DFT results

A neutral As vacancy (site 4 of 4) in a sheet of GeAs2 (48-atom cell) was studied in DFT (LDA), where its CBM depth below vacuum equals 4.91 eV.
Within MS1, the (001) surface of low-temperature orthorhombic NaCN (Pmmn) (19.4 Å film) is found to have an IP of 7.55 eV.
Within PET-OMAD-S (machine-learned potential), a tellurium atom occupying an arsenic lattice site (Te_{As}) (next to 1 Al and 3 Ga) in ordered Ga0.625Al0.375As (P-4m2) (1/32 substitution) is found to have a substitution energy of 0.11 eV.
A (0001) film of Pt3Au2 (about 12 Å thick ({111} on the underlying cubic axes), with Pd for the outermost Pt) was studied in DFT-HSE06 (remark: doubtful), where its workfunction equals 5.26 eV.
Within DFT-r2SCAN, Rh4As4TeSe3 (R3) is found to have an average volume per atom of 18.3 A^3/atom.
Within rMS-RPBEl, Cd3ZnTe2Se2 (C2) is found to have an average volume per atom of 30.8 A^3/atom.
Within MACE-MPA-0 (machine-learned potential), Cs2SrPb2Se4 (C2/m) is found to have a ΔHf of -1.11 eV per atom.
Within DFT-r2SCAN, a vanadium atom occupying a copper lattice site in copper(II) molybdate-III (P-1) (1/4 substitution) (remark: not the ground state) is found to have an electronic DOS in a window of about ±0.4 eV centered on the Fermi energy of 0.231 states/eV per atom, a net μ_spin per cell of 0.000 Bohr magnetons and a highest spin moment of any atom of 0.916 Bohr magnetons.
Within PBEsol+DMFT, MnFeCo3NiPd2 (C2/m) is found to have a maximum dynamically screened moment of a d shell in the paramagnetic state of 3.474 Bohr magnetons and a largest instantaneous d-electron local moment of 3.639 Bohr magnetons.
Within HISS, the (001) facet of YScN2 (I41/amd) (9.3 Å thick) is found to have a calculated smallest direct gap of 1.708 eV.
A chromium atom occupying a cobalt lattice site (Cr_{Co}) in TaCo2 (Fd-3m) (1/16 substitution) was studied in TM (remark: doubtful), where its net μ_spin per cell equals 4.022 Bohr magnetons and its highest spin moment of any atom equals 0.422 Bohr magnetons.
Within DFT-HSE06, a titanium atom occupying a germanium lattice site (Ti_{Ge}) in Ba2ZrGeO6 (Fm-3m) (1/4 substitution) is found to have a calculated maximum gap around the Fermi energy of 4.504 eV and a calculated ε(lowest unoccupied) − ε(highest occupied) of 4.504 eV.
A neutral Pd vacancy in TiPdNi4 (F-43m) (24-atom cell, from the pure elements) was studied in DFT (LDA) (remark: doubtful: it includes the strain energy of another functional's geometry), where its defect formation energy equals 2.74 eV.
Within DFT (LDA), a tin atom occupying a titanium lattice site (Sn_{Ti}) in TiPd2 (I4/mmm) (1/9 substitution) is found to have an electronic DOS in a window of about ±0.4 eV centered on the Fermi energy of 0.644 states/eV per atom.
A silicon atom occupying an arsenic lattice site (Si_{As}) (site 2 of 3) in Ga6As5Sb (Pmm2) (1/20 substitution) was studied in PET-OMAD-S (machine-learned potential), where its substitution energy equals 0.99 eV.
Within DFT-r2SCAN, neutral copper on the gallium site (Cu_{Ga}) in Mg4CuGa (C2/c) (24-atom host supercell, chemical potentials taken from the elemental phases) is found to have a defect formation energy of 0.45 eV.
Within DFT-HSE06, the (11-20) facet of PtNi2Si3 (R3m) (3.7 Å thick) (remark: doubtful: it includes the strain energy of another functional's geometry) is found to have a specific surface energy of 1.38 J m-2.
Within DFT-HSE06, the (010) surface of HfSnGe2O8 (Cmmm) (9.9 Å film) is found to have a calculated smallest direct gap of 3.264 eV.
A zirconium atom occupying a barium lattice site (Zr_{Ba}) in Ba2LaTaO6 (R-3) (1/8 substitution) was studied in SOGGA, where its substitution energy equals 2.95 eV.
The (100) facet of TlSbO4 (Cmmm) (6.9 Å thick) was studied in DFT-PBEsol, where its specific surface energy equals 1.44 J m-2.
A neutral N vacancy in HfZrCN (I-4m2) (32-atom cell) was studied in DFT-r2SCAN, where its mean outward relaxation of the nearest neighbours around the defect equals 0.082 angstrom and its maximum displacement of a host atom from its unrelaxed position equals 0.098 angstrom.
A neutral vacant indium site (Va_{In}) in BaPt4In (F-43m) (supercell size: 24 atoms) was studied in DFT-r2SCAN, where its electronic DOS in a window of about ±0.4 eV centered on the Fermi energy equals 0.399 states/eV per atom.
Pd substituting for Co in PuCo2Si2 (Fmmm) (1 in 12) was studied in MACE-MPA-0 (machine-learned potential), where its substitution energy equals -0.17 eV.
MnFe3Co (Imm2) was studied in MEAM (force field), where its average volume per atom equals 11.7 A^3/atom.
Within r2SCAN+D3(BJ), a neutral native barium interstitial (Ba_{i}) in BaAu2O2 (I41/amd) (30-atom host supercell, chemical potentials taken from the elemental phases) is found to have a defect formation energy of 0.08 eV.
L11 PdAg (R-3m) was studied in HISS, where its electronic DOS in a window of about ±0.4 eV centered on the Fermi energy equals 0.277 states/eV per atom.
Within SG4, the (110) facet of MgRu2Al3 (P4/mmm) (8.7 Å thick) (remark: doubtful: it includes the strain energy of another functional's geometry) is found to have a specific surface energy of 1.96 J m-2.
Within r2SCAN+SOC, the (100) facet of PtAgCu2 (I4/mmm) (8.0 Å thick) is found to have a workfunction of 4.79 eV.
A neutral H interstitial in ScAl4N5 (Cm) (50-atom cell, from the pure elements) was studied in DFT (LDA) (remark: doubtful: it includes the strain energy of another functional's geometry), where its defect formation energy equals 1.65 eV.
Within SevenNet-l3i5 (machine-learned potential), Ti2Ir2SiGe (Pmn21) is found to have a mixing energy relative to TiIrSi and TiIrGe in the Pnma structure of 2.151 meV per atom.
Within DFT-HSE06, the (100) facet of Mg2ZnSSe2 (Cmc21) (18.5 Å thick) is found to have a CBM depth below vacuum of 3.11 eV.
MnPd2Ga (I4/mmm) was studied in MACE-MPA-0 (machine-learned potential), where its c44 equals 76.80 GPa, its Hill-averaged Poisson ratio equals 0.361, its aggregate compressional wave velocity VP equals 4.636 km/s, its transverse elastic wave velocity in the polycrystal equals 2.163 km/s and its Debye temperature (elastic) equals 294.4 K.